Computed values

Q: What does PET-OMat-S (machine-learned potential) give for Bi$_2$Co$_2$TiV (No. 115)?
A: The lowest ω$_{opt}$(Γ) (< 0 if imaginary) is 49.31 cm⁻¹.

Q: What does r²SCAN give for Cd$_5$OS$_4$ (No. 119)?
A: The lowest ω$_{opt}$(Γ) (< 0 if imaginary) is 38.04 cm⁻¹, the average κ$_L$ at room temperature is 6.451 W m⁻¹ K⁻¹, the lattice contribution to the thermal conductivity normal to the c axis at room temperature is 7.352 W m⁻¹ K⁻¹ and the mean phonon thermal conductivity κ$_{ph}$ at room temperature, excluding phonon-isotope scattering is 6.654 W m⁻¹ K⁻¹.